compound  space group  case  method  remark  result
Mg2Ga4SnGeN8  Amm2  -  TASK  -  calculated band gap 1.76 eV
C₃GaNb₂Ti₂  P6₃/mmc  substitutional zirconium on the titanium site (Zr_Ti), doped with 25% zirconium  r²SCAN  -  density of states within about 0.4 eV of the Fermi level 0.424 states/eV per atom
ClCoF  P2₁/m  ultrathin sheet, N = 2 layers  sX-LDA  -  calculated band gap 5.87 eV
AuO₂Pd  P6₃/mmc  substitutional indium on the gold site (In_Au), on 1 of 8 sublattice sites  BLYP  -  density of states within about 0.4 eV of the Fermi level 0.567 states/eV per atom
Ga₃NP₂  Imm2  (010) slab, t_film = 5.5 Å  PBEsol  -  surface energy 1.05 J/m2
Hf2Zr2S5Se3  P3m1  P substituting for S (site 5 of 5), 1 in 15  HISS  doubtful  calculated widest gap near the Fermi level 0.685 eV; net spin moment of the cell 1 μB; largest spin moment on one atom 0.471 μB
CoFe₆Ge  P4/mmm  substitutional iridium on the cobalt site (Ir_Co), on 1 of 4 sublattice sites  r²SCAN  -  lattice constant a 4.090 Å; lattice constant c 5.757 Å; mean distance from the doped site to its 8 nearest neighbours 2.525 Å; change in volume per atom 1.458 %
TaZn2Ga4  I4/mmm  Pb substituting for Ga, 1 in 16  r2SCAN+SOC  -  density of states within about 0.4 eV of the Fermi level 0.362 states/eV per atom
Ta2MoSi2C5  P3m1  B substituting for Si (site 1 of 2), 1 in 8  r²SCAN  -  lattice constant a 3.204 Å; lattice constant c 13.69 Å; mean distance from the doped site to its 4 nearest neighbours 1.815 Å; change in volume per atom -1.387 %
H₃Li₃N₂  Pm  neutral native nitrogen interstitial (Nᵢ), supercell size: 32 atoms  r²SCAN  -  net spin moment of the cell 1 μB; largest spin moment on one atom 0.383 μB
La₆RuTe₅  C2/m  (010) slab, t_film = 13.4 Å  r²SCAN  -  mean distance to the nearest neighbour 3.011 Å; distance between the film's outermost nuclei 11.60 Å; shortest distance between two atoms 2.609 Å
AlGeHSr  P3m1  substitutional mercury on the aluminum site (Hg_Al), on 1 of 18 sublattice sites  PET-MAD-S 1.6 (machine-learned potential)  -  substitution energy 0.80 eV
Sc3InN4  Pmmn  (010) surface, 11.3 Å film  HSE06  -  calculated band gap 1.74 eV
GdMn₂Si₂  I4/mmm  (100) slab, t_film = 7.7 Å  HSE06  -  density of states within about 0.2 eV of the Fermi level 0.327 states/eV per atom; spin polarisation near the Fermi level 31.08 %; largest spin moment on one atom 7.312 μB
CN₄Nb₈  P4/mmm  substitutional chlorine on the carbon site (Cl_C), on 1 of 4 sublattice sites  r²SCAN  -  lattice constant a 4.405 Å; lattice constant c 8.728 Å; mean distance from the doped site to its 6 nearest neighbours 2.492 Å; change in volume per atom 1.312 %
NSc₂  R3̄m  -  HSE06  doubtful: it includes the strain energy of another functional's geometry  formation energy -1.35 eV/atom
BeCrS₇Y₃  P6₃  neutral vacant sulfur site (Va_S) (site 3 of 3), supercell size: 24 atoms  r²SCAN  not the ground state  net spin moment of the cell 8 μB; largest spin moment on one atom 3.508 μB
CaO₄Ti₂  Cmcm  substitutional manganese on the titanium site (Mn_Ti), on 1 of 12 sublattice sites  HSE06  doubtful: it includes the strain energy of another functional's geometry  substitution energy -1.45 eV
Co₂Cu₂In₃Sb₃  P3m1  -  r2SCAN-L  -  density of states within about 0.4 eV of the Fermi level 0.474 states/eV per atom
IrAl3  Pnma  (100) surface, 10.6 Å film  sX-LDA  doubtful: it includes the strain energy of another functional's geometry  surface energy 2.15 J/m2
Al₂InP₃  Cc  (010) slab, t_film = 11.9 Å  r²SCAN  -  ionization potential 5.76 eV
elpasolite Cl₆Cs₂NaTb  -  substitutional bromine on the chlorine site (Br_Cl), on 1 of 18 sublattice sites  PBEsol  -  lattice constant a 10.71 Å; mean distance from the doped site to its 2 nearest neighbours 2.775 Å; change in volume per atom 0.959 %
GeTiV  I4/mmm  -  HSE06  -  density of states within about 0.4 eV of the Fermi level 0.438 states/eV per atom
Mn6Cu5AuGa6  P-62m  far pair  r²SCAN  doubtful  interaction energy of the pair (negative for attraction) 0.023 eV
LiMnO₅P  P1̄  substitutional germanium on the phosphorus site (Ge_P), on 1 of 4 sublattice sites  LDA+U  -  calculated gap between filled and empty levels 0.193 eV
Al₇Pd₂Y₃  R3̄m  -  PBEsol  -  density of states within about 0.4 eV of the Fermi level 0.499 states/eV per atom
LaPdIn4  Cmcm  -  r2SCAN+rVV10  -  volume 23.7 Å³/atom
Ca₅In₄Zn  P4/mmm  (110) slab, t_film = 8.0 Å  HSE06  doubtful: it includes the strain energy of another functional's geometry  surface energy 0.69 J/m2
Ni₂P₂Sr  I4/mmm  (100) slab, t_film = 15.6 Å  LDA  doubtful: it includes the strain energy of another functional's geometry  surface energy 1.25 J/m2
BaNiO₅Y₂  Immm  (100) slab, t_film = 5.6 Å  PBEsol  not the ground state  electron affinity 2.89 eV
Co₆Cu₂Nb₃Ta  Cm  neutral tantalum-on-niobium antisite defect (Ta_Nb) (next to 10 Co, 2 Cu, 3 Nb and 1 Ta), 36-atom simulation cell, with respect to the elemental phases  HSE06  doubtful: it includes the strain energy of another functional's geometry  formation energy -0.37 eV
Ge₂HfNbNi  C2/m  substitutional copper on the nickel site (Cu_Ni), on 1 of 6 sublattice sites  PBEsol  -  density of states within about 0.4 eV of the Fermi level 0.479 states/eV per atom